{"compound": "Si₂Cl₆ on anatase TiO₂(101) fluorinated to 5.2 nm⁻² terminal F plus 5.2 nm⁻² bridging F", "system": "coverage 0.86 per nm², intact", "method": "rev-vdW-DF2//r2SCAN+rVV10", "remark": "not checked against measurements", "adsorption energy, negative when adsorption is favourable [eV]": -0.37}
{"compound": "amorphous Ga-Zn oxide (Ga:Zn = 1:5)", "system": "Zn atom (bonded to 4 O; 3.36 Å from the defect) at an O vacancy (charge 0; the missing O was bonded to 4 Zn; nearest metals Zn at 1.5 Å, Zn at 1.5 Å, Zn at 1.9 Å, Zn at 2.4 Å and Zn at 3.4 Å)", "method": "LAK on r2SCAN geometries", "remark": "such values missed their lab check; a learned potential made the glass", "electric quadrupole interaction constant C_Q(⁶⁷Zn) [MHz]": -16.0}
{"compound": "clean strained-Si (001) surface (2×1, +3.0% in-plane strain)", "system": "neutral In atom on Si's site, 2.51 nm² cell", "method": "RPBE//r2SCAN+rVV10", "remark": "r2SCAN+rVV10 missed its lab check; a bare dimer is flat rather than buckled in some state; a structure isn't fully relaxed; includes a rearrangement of the surface; on this stretched face a flat dimer may be lower; the reference has a trapped carrier, so it depends on that one's depth", "segregation energy from layer 9 to layer 2, negative if favorable [eV]": -0.90, "ΔE(9→4) under a dimer row, negative when favorable [eV]": -1.65}
{"compound": "reaction Al(CH3)2Cl* → Al(CH3)Cl* + CH3* on Al/Sc-terminated Al3Sc(111) precovered with 2.5 (MeCp) per nm²", "system": "2.03 nm² cell", "method": "harmonic transition-state theory on rev-vdW-DF2", "remark": "this method missed its lab check on clean surfaces' barriers; the surface itself rearranges; the layer rearranges into a higher form than its reference, and a lower one may exist; may include a further rebuilding of the surface; any barrier to entering the layer is left out; may be too fast, as any rise to the separated fragments isn't counted", "log10 of the probability of reaction per impinging gas molecule at 300 °C, provided the layer does not block it": -3.8}